Computed values

[r²SCAN] DyCo2B2 [I4/mmm] (remark: 4f moments left out): net spin moment = 0.00 μB/atom
[G0W0 from r²SCAN, with the vacuum from r²SCAN] La3ScO6 [R-3], (21-34) surface: E_vac − E_VBM (G0W0, lowest-energy surface) = 5.81 eV, one-shot GW electron affinity at the most stable facet = -0.70 eV
[HSE06+D3] Cd5Zn(OH)S5Cl [Cm]: net spin moment = 0.00 μB/atom
[r²SCAN] α-Ta3Ge(210) surface: surface energy σ = 2.47 J/m²
[r²SCAN] Hg3Pd2Ir3Te6 [Cmcm]: volume = 24.2 Å^3/atom
[r²SCAN+rVV10] indium bismuthide (InBi) [Cmcm]: net spin moment = 0.00 μB/atom
[r²SCAN+rVV10] La4ZnTe3 [Pm-3m]: ρ_calc = 6.29 g/cm^3, decomposition energy (negative if stable) = 34 meV atom⁻¹, cohesive energy (E_coh) = 4.69 eV atom⁻¹, total DOS at the Fermi energy = 0.59 per eV per atom
[GGA-PBEsol] CaRhGe3(210) surface [Pm-3n]: surface energy σ = 1.10 J/m²